Simulation summary

compound & symmetry & method & DOS within ~0.4 eV of E$_F$ [states/eV per atom] \\
\hline
RuNiPd$_8$V$_2$ & C2/m & PBEsol & 1.075 \\